DFT results

r2SCAN meta-GGA run on La2Ni3Ir (R-3m) finished: ΔE_f = -0.42 eV/atom